Simulation summary

| crystal | space group | system | method | remark | result |
|---|---|---|---|---|---|
| GeSi5N8 | I-4 | 12 GPa | MACE-MPA-0 (machine-learned potential) | - | volume 10 Å³/atom |
| cubic cesium silver bismuth bromide | - | biaxially strained by -0.8% in the (001) plane | PET-MAD-S 1.6 (machine-learned potential) | - | energy relative to the unstrained cell 0.627 meV/atom; mean in-plane stress, positive in tension -0.358 GPa |
| potassium hexachloroniobate(V) (KNbCl6) | F-43m | - | PET-MAD-S 1.6 (machine-learned potential) | doubtful: it includes the strain energy of another functional's geometry | formation energy -1.7 eV/atom |
| Sc4InN5 | I4/m | - | optB88-vdW | - | mean electron effective mass 0.55 m_e |
| Ag5CuSn2 | Pmm2 | - | DFT-PBEsol | - | elastic Debye temperature 215.2 K |
| BaCuRuAs2 | I-4m2 | +3% uniaxial strain along [001] | DFT (r2SCAN) | - | volume 22 Å³/atom |
| K4PtPdC4 | P-3m1 | - | PET-OMat-S (machine-learned potential) | - | formation energy -0.1 eV/atom |
| NiAuZn2Ge2 | R3m | - | PET-OMat-S (machine-learned potential) | - | shear modulus (Hill average) 18.39 GPa; Young's modulus (Hill average) 51.72 GPa; elastic constant C11 116.2 GPa; elastic constant C12 77.30 GPa; elastic constant C13 78.96 GPa; elastic constant C33 122.8 GPa |
| AgZr2 | I4/mmm | - | SevenNet-0 (machine-learned potential) | - | lowest optical phonon at the zone centre (negative if imaginary) 92.69 cm⁻¹ |
| SnZnHgTe3 | Imm2 | - | DFT-PBEsol | doubtful: the gap is so narrow that the bands may be crossed or inverted | calculated band gap 0.1 eV |
| ScBN2 | P4/mmm | - | DFT (LDA) | - | lowest optical phonon at the zone centre (negative if imaginary) -752.0 cm⁻¹ |
| SnTiSe4 | I-4 | - | MACE-MPA-0 (machine-learned potential) | - | lowest optical phonon at the zone centre (negative if imaginary) 26.42 cm⁻¹ |